First-principles data

(21-33) twin boundary in MoP with the WC structure by PBEsol (remark: not checked against measurements) → grain boundary energy 1.544 J/m²